{"compound": "ZnO (P63mc) with V on 6.25% of the Zn sites (2.6×10²¹ cm⁻³)", "system": "periodic array of neutral dopants, at the undoped r2SCAN lattice, no spin-orbit coupling", "method": "HSE06 on r2SCAN geometries", "remark": "not checked against measurements", "mean energy of the lowest majority-spin V d level in the conduction band above the valence band edge [eV]": 4.89, "lowest majority-spin conduction-band V d level, bottom relative to E_VBM [eV]": 4.68, "E_top(lowest majority-spin V d, CB) − E_VBM [eV]": 5.06, "degree of filling of the lowest majority-spin vanadium d impurity level in the conduction band [%]": 0.0, "PDOS weight on V of the lowest majority-spin V-d conduction-band level [%]": 66}